Calculated properties

crystal  system  method  remark  energy of reactive adsorption from the gas phase, negative for exothermic adsorption [eV]
SiH3(NEt2) adsorbed on bare Rh(111)  coverage 1.01 per nm², reacted: split into SiC4H10N (on Rh) and 3 × H (on Rh), 3 Si-H bonds opened  r²SCAN+rVV10  this method missed its lab check  -4.70
amorphous Si2N2O surface (NH2: 1.7 nm⁻², OH: 3.4 nm⁻², NH: 3.4 nm⁻²) with adsorbed RuO4  coverage 0.85 per nm², reacted: RuNO4H2 (with NH2 from the surface, on Si)  RPBE-D3//r²SCAN+rVV10  not checked against measurements; one small patch, and a learned potential made the glass; the surface is metastable, as it has a lower form; other products may be lower  0.04
SiCl4 on clean Ti(0001)  coverage 0.84 per nm², reacted: split into Si (on Ti) and 4 × Cl (on Ti), 4 Si-Cl bonds opened  r²SCAN+rVV10  this method missed its lab check; the slab's magnetism is unchecked; the slab's magnetism is probably much exaggerated; other products may be lower  -8.99
BCl3 adsorbate on non-crystalline SiO2 with an areal density of 4.1 Si-CH3 groups per nm²  coverage 0.69 per nm², reacted: split into BCH3Cl2 (with CH3 from the surface, unbound) and Cl (on Si), 1 B-Cl bond opened  rev-vdW-DF2//r²SCAN+rVV10  not checked against measurements; one small patch, and a learned potential made the glass; other products may be lower  -0.66
monomeric trimethylaluminum on bare GaN(10-10)  coverage 1.01 per nm², reacted: split into AlCH3 (on Ga and N) and 2 × CH3 (on Ga), 2 Al-C bonds opened  RPBE-D3//r²SCAN+rVV10  not checked against measurements; counts from the monomer, though the vapour can be largely dimers; other products may be lower  -3.07
HfI4 adsorbed on the fluorinated m-HfO2(-111) surface with a surface F density of 18.3 nm⁻²  coverage 0.76 per nm², reacted: split into HfI3 (on F) and I (on Hf), 1 Hf-I bond opened  rev-vdW-DF2//r²SCAN+rVV10  not checked against measurements; the surface is metastable, as it has a lower form; other products may be lower  -1.03
trimethylindium (TMIn) adsorbed on a bare Cu(111) slab  coverage 1.14 per nm², reacted: split into InCH3 (on Cu) and 2 × CH3 (on Cu), 2 In-C bonds opened  r²SCAN+rVV10  this method missed its lab check; other products may be lower  -1.96
SiH3Cl on Ir(111) bearing a (2×2) quarter layer of O at fcc sites  coverage 0.98 per nm², reacted: split into SiCl (on Ir and O), 2 × H (on Ir) and OH (with O from the surface, unbound), 3 Si-H bonds opened  RPBE  not checked against measurements; other products may be lower  -3.31
ZnMe2 adsorbed on bare Ru(0001)  coverage 0.99 per nm², reacted: split into ZnCH3 (on Ru) and CH3 (on Ru), 1 Zn-C bond opened  r²SCAN+rVV10  this method missed its lab check; other products may be lower  -2.50
EtOH adsorbed on hydroxylated bixbyite Y2O3(111), with 3.1 bridging OH per nm²  coverage 0.52 per nm², reacted: split into C2H5O (on Y) and H (on O), 1 O-H bond opened  HSE06-D3//r²SCAN+rVV10  not checked against measurements; other products may be lower  -1.59
NH3 on hydroxylated α-Al2O3(0001) (5.1 terminal OH, 5.1 bridging OH per nm²)  coverage 0.73 per nm², reacted: NH4 (with H from the surface, unbound)  r²SCAN+rVV10  not checked against measurements; other products may be lower  -1.87
AlH3(NMe3) adsorbed on bare NiSi(010), in the setting Pnma, whose b is the shortest axis  coverage 0.89 per nm², reacted: split into AlC3H11N (on Ni and Si) and H (on Si), 1 Al-H bond opened  r²SCAN+rVV10  not checked against measurements; the thin slab distorts; the surface is metastable, as it has a lower form; other products may be lower  -3.56
OH adsorption on Si(100)-2×1 with a single Cl on each atom of every dimer  coverage 0.85 per nm², reacted: its O on 2 Si, inserted into a surface bond, and in the surface 1 Si-Si bond opened  HSE06-D3//r²SCAN+rVV10  not checked against measurements; electrons probably enter the slab's conduction band, so it's sensitive to the cell and method; other products may be lower  -2.67
MoO2Cl2 adsorbed on a bare TiSi2 (C54) (001) slab  coverage 0.64 per nm², reacted: split into MoO2Cl (on Si and Ti) and Cl (on Ti), 1 Mo-Cl bond opened  r²SCAN+rVV10  not checked against measurements; the thin slab distorts; the surface is metastable, as it has a lower form; other products may be lower  -5.64
O2 precursor or reactant on an unpassivated β-Mo2N(001) surface  coverage 0.69 per nm², reacted: split into 2 × O (on Mo), 1 O-O bond opened  RPBE  the same calculation in r2SCAN+rVV10 missed its lab check; the surface is metastable, as it has a lower form; other products may be lower  -5.58
InMe3 adsorbed on bare CoSi2(111), ending in a Si-Co-Si trilayer  coverage 0.91 per nm², reacted: split into InCH3 (on Co and Si), CH3 (on Co and Si) and CH3 (on Si), 2 In-C bonds opened  r²SCAN+rVV10  not checked against measurements; other products may be lower  -3.81